Calculated properties

crystal & system & method & remark & result \\
\hline
the reaction CH3OH* → CH3* + OH* on Mo(321) precovered with 3.6 N(CH3)2 per nm² & 1.11 nm² cell & r²SCAN+rVV10//rev-vdW-DF2 & the same calculation in rev-vdW-DF2 missed its lab check on clean surfaces' barriers & transition-state energy relative to the adsorbed reactant 0.72 eV; reverse reaction barrier with respect to separately adsorbed products 3.17 eV; saddle-point energy with respect to the gaseous reactant 0.22 eV; ΔE$_a$,app (covered − clean), with gas-phase reference states 0.65 eV \\
the reaction Ir(hfac)(CO)2* → Ir(hfac)(CO)* + CO* on Ir(211) precovered with 5.5 H per nm² & 1.82 nm² cell, hfac: hexafluoroacetylacetonate & r²SCAN+rVV10//rev-vdW-DF2 & the same calculation in rev-vdW-DF2 missed its lab check on clean surfaces' barriers & transition-state energy relative to the adsorbed reactant 0.03 eV; saddle-point energy with respect to the gaseous reactant -3.69 eV; ΔE$_a$,app (covered − clean), with gas-phase reference states 1.31 eV \\
Ru(CH$_3$)(CO)$_2$* → Ru(CO)$_2$* + CH$_3$* on Ru(0001) & - & RPBE//rev-vdW-DF2 & a ligand is bound by another atom than usual & transition-state energy relative to the adsorbed reactant 0.58 eV \\
reaction SiH3N(CH3)2* → N(CH3)2* + SiH3* on Si-terminated CoSi2(111) precovered with 3.4 (EtCp) per nm² & surface cell area 1.49 nm² & r²SCAN+rVV10//rev-vdW-DF2 & the same calculation in rev-vdW-DF2 missed its lab check on clean surfaces' barriers; the layer has a lower arrangement that the search missed & transition-state energy relative to the adsorbed reactant 1.45 eV; saddle-point energy with respect to the gaseous reactant 1.03 eV \\
surface reaction Al(CH$_3$)$_2$Cl* → Al(CH$_3$)$_2$* + Cl* on NiAl (110), Al/Ni-terminated, carrying 3.7 Cp per nm² beforehand & surface cell area 1.64 nm² & optB88-vdW//rev-vdW-DF2 & the same calculation in rev-vdW-DF2 missed its lab check on clean surfaces' barriers; only an estimate, as no saddle converged & transition-state energy relative to the adsorbed reactant 0.94 eV; saddle-point energy with respect to the gaseous reactant 0.08 eV \\
elementary step cyclo[C(CHCHO)CHCHCHCH]* → cyclo[C(CHCO)CHCHCHCH]* + H* on the Rh(100) surface & - & optB88-vdW//rev-vdW-DF2 & the same calculation in rev-vdW-DF2 missed its lab check & transition-state energy relative to the adsorbed reactant 0.61 eV; saddle-point energy with respect to the gaseous reactant -4.09 eV \\
the reaction SiHF* → SiF* + H* on Pt(111) & - & r²SCAN+rVV10//rev-vdW-DF2 & the same calculation in rev-vdW-DF2 missed its lab check; the saddle is mainly another motion than the bond's breaking & transition-state energy relative to the adsorbed reactant 0.04 eV \\
the reaction Hf(NH)F3* → HfNF3* + H* on Hf/N-terminated HfN(100) & - & r²SCAN+rVV10//rev-vdW-DF2 & the same calculation in rev-vdW-DF2 missed its lab check; the barrier may be too low, as DFT didn't follow the whole path & transition-state energy relative to the adsorbed reactant 1.49 eV \\
the reaction CH2OH* → CHOH* + H* on Mo/Si-terminated tetragonal MoSi2(110) & - & rev-vdW-DF2 & this method missed its lab check & transition-state energy relative to the adsorbed reactant 0.73 eV \\
the reaction AlH2(acac)* → AlH2* + acac* on Al-terminated Ni2Al3(10-11) & acac: acetylacetonate & rev-vdW-DF2 & this method missed its lab check; a bond is so stretched that an adsorbate may be little more than its pieces; the saddle has no imaginary mode on a rigid slab; the barrier may be far too high, as the path may not begin at the reactant's lowest pose & transition-state energy relative to the adsorbed reactant 0.84 eV \\
elementary step CH$_3$CH(CH$_3$)NH* → CH$_3$CH(CH$_3$)N* + H* on the Al/Cu-terminated θ-CuAl$_2$(101) surface & - & rev-vdW-DF2 & this method missed its lab check & transition-state energy relative to the adsorbed reactant 1.37 eV \\
reaction Ru(C6H6)(chd)* → Ru(cyclo[CCHCHCHCHCH])(chd)* + H* on Al-terminated RuAl(100) precovered with 16.1 H per nm² & 1.61 nm² cell, chd: 1,3-cyclohexadiene & r²SCAN+rVV10//rev-vdW-DF2 & the same calculation in rev-vdW-DF2 missed its lab check on clean surfaces' barriers; the barrier may be too high, as the path starts above the reactants' lowest state & transition-state energy relative to the adsorbed reactant 1.95 eV \\
the reaction Ni(iPr-dad)2* → Ni(CH3CH(CH3)NCHCHNC(CH3)CH3)(iPr-dad)* + H* on Ni/Si-terminated NiSi(111) precovered with 3.9 CH3 per nm² & 1.54 nm² cell, iPr-dad: 1,4-diisopropyl-1,4-diazabutadiene & RPBE//rev-vdW-DF2 & the reactant is unbound in this method, so this means little & transition-state energy relative to the adsorbed reactant 1.54 eV \\
reaction ZrCp2Cl* → ZrCpCl* + (Cp)* on Al-terminated D023-ZrAl3(110) & - & RPBE//rev-vdW-DF2 & the barrier may be far too high, as the path may not begin at the reactant's lowest pose & transition-state energy relative to the adsorbed reactant 0.99 eV \\
splitting of adsorbed cyclo[CH(SiI$_3$)CHCHCHCH] into adsorbed Cp and adsorbed SiI$_3$ on the Si-terminated (110) facet of Mo$_5$Si$_3$ & - & r²SCAN+rVV10//rev-vdW-DF2 & the same calculation in rev-vdW-DF2 missed its lab check; the barrier may be far too high, as the path may not begin at the reactant's lowest pose; DFT didn't follow the whole path & transition-state energy relative to the adsorbed reactant 1.05 eV; saddle-point energy with respect to the gaseous reactant -0.97 eV \\
the reaction H2O* → OH* + H* on Si-terminated IrSi(011) (axes b < a < c) precovered with 5.1 OH per nm² & 1.57 nm² cell & r²SCAN+rVV10//rev-vdW-DF2 & the same calculation in rev-vdW-DF2 missed its lab check on clean surfaces' barriers & transition-state energy relative to the adsorbed reactant 1.04 eV; saddle-point energy with respect to the gaseous reactant 0.25 eV \\
reaction Ti(CH3CH(CH3)O)4* → Ti(CH3CH(CH3)O)3(CH3C(CH3)O)* + H* on Si-terminated C54-TiSi2(111) precovered with 17.6 Ti per nm² & surface cell area 1.82 nm² & optB88-vdW//rev-vdW-DF2 & the same calculation in rev-vdW-DF2 missed its lab check on clean surfaces' barriers; an adsorbed state may be short-lived; the surface itself rearranges; only an estimate, as no saddle converged & transition-state energy relative to the adsorbed reactant 0.46 eV \\
the reaction HI* → H* + I* on Ni-terminated δ-Ni2Si(100) (axes b < a < c) precovered with 6.7 I per nm² & 1.05 nm² cell & rev-vdW-DF2 & this method missed its lab check on clean surfaces' barriers; the barrier may be too high, as the path starts above the reactants' lowest state; the saddle is mainly another motion than the bond's breaking & transition-state energy relative to the adsorbed reactant 0.27 eV; reverse reaction barrier with respect to separately adsorbed products 0.95 eV \\
elementary step WO$_2$Cl$_2$* → WO$_2$Cl* + Cl* on the Si termination of tetragonal WSi$_2$(112) at 12.9 nm⁻² O precoverage & surface cell area 1.24 nm² & rev-vdW-DF2 & this method missed its lab check on clean surfaces' barriers; the surface itself rearranges; an adsorbed state may be short-lived; it may split as it lands; may include a further rebuilding of the surface & transition-state energy relative to the adsorbed reactant 1.09 eV \\
the reaction AlH3(N(CH3)3)* → AlH2(N(CH3)3)* + H* on Al/Co-terminated CoAl(110) precovered with 6.6 CO per nm² & 0.91 nm² cell & r²SCAN+rVV10//rev-vdW-DF2 & the same calculation in rev-vdW-DF2 missed its lab check on clean surfaces' barriers; the saddle has no imaginary mode on a rigid slab; the slab's lower magnetic state isn't used & transition-state energy relative to the adsorbed reactant 1.03 eV; saddle-point energy with respect to the gaseous reactant -2.52 eV; ΔE$_a$,app (covered − clean), with gas-phase reference states 1.35 eV \\
the reaction SiH2Cl2* → SiH2Cl* + Cl* on Si-terminated PtSi(011) (axes b < a < c) precovered with 3.8 CH2CHCH2 per nm² & 1.58 nm² cell & r²SCAN+rVV10//rev-vdW-DF2 & the same calculation in rev-vdW-DF2 missed its lab check on clean surfaces' barriers; the barrier may be too high, as the path starts above the reactants' lowest state; the layer rearranges into a higher form than its reference, and a lower one may exist & transition-state energy relative to the adsorbed reactant 1.29 eV; reverse reaction barrier with respect to separately adsorbed products 1.99 eV; saddle-point energy with respect to the gaseous reactant 0.85 eV; ΔE$_a$,app (covered − clean), with gas-phase reference states 0.83 eV \\
the reaction SiH2I2* → SiHI2* + H* on Si-terminated NiSi2(111) precovered with 8.7 Cl per nm² & 1.15 nm² cell & rev-vdW-DF2 & this method missed its lab check on clean surfaces' barriers; the surface itself rearranges; the layer rearranges into a higher form than its reference, and a lower one may exist & transition-state energy relative to the adsorbed reactant 2.11 eV; saddle-point energy with respect to the gaseous reactant 1.74 eV; ΔE$_a$,app (covered − clean), with gas-phase reference states 1.61 eV \\
CoH(PF$_3$)$_4$* decomposition to Co(PF$_3$)$_4$* + H* over Co/Si-terminated CoSi(100) with 14.1 atoms/nm² of predeposited silicon & surface cell area 1.56 nm² & RPBE//rev-vdW-DF2 & the surface itself rearranges; the reactant is unbound in this method, so this means little & transition-state energy relative to the adsorbed reactant 0.44 eV \\